- rhombohedral MgY₂HfO₆ (R3̄): r2SCAN meta-GGA elastic Debye temperature 483.2 K
- trigonal molybdenum hexafluoride (MoF₆) (P3̄1m), in the unit cell of ReF₆: HSE06+D3(BJ) computed smallest direct gap 5.824 eV
- cubic Cs₂NaYbI₆ (Fm3̄m): DFT (PBEsol) (remark: without LO-TO splitting) highest zone-center phonon frequency 156 cm⁻¹
- C26H26Br2N2O3 (P-1): r2SCAN+D3(BJ) (remark: doubtful) hole mass (harmonic mean over directions) 2.081 m_e
- Zr4Se3Te5, sheet: DFT (PBEsol) density of states within about 0.2 eV of the Fermi level 0.284 states/eV per atom
- triclinic C₆H₄F₈N₂O₆ (P1̄), under 1 GPa pressure: r2SCAN+D3(BJ) (remark: doubtful) mean electron effective mass 7.33 electron masses
- rhombohedral La₂Rh₃Zn (R3̄m): DFT (PBEsol) bulk modulus 127 GPa
- tetragonal Pt₃In (I4/mmm): r2SCAN+SOC computed band gap 0.0 eV [experiment: Pt3In (Cu3Au type, Pm-3m): band gap = 0 eV (a metal, no gap)]
- tetragonal BeCd₄Se₅ (I4̄): HSE06 hybrid DFT mean electron effective mass 0.13 electron masses
- rhombohedral Mg₄Pt₂PdIn (R3̄m): DFT (PBEsol) density of states within about 0.2 eV of the Fermi level 0.274 states/eV per atom, shear modulus (Hill average) 34.22 GPa, Young's modulus (Hill average) 92.12 GPa, elastic constant C11 171.1 GPa, elastic constant C12 77.51 GPa, elastic constant C13 54.51 GPa
- orthorhombic Co₂Ni₂Cu₃ (Imm2): EAM (force field) lowest optical phonon at the zone centre (negative if imaginary) 73.64 cm⁻¹
- monoclinic La₃Si₄Sn₂ (C2/m): r2SCAN meta-GGA volume 25 Å³ per atom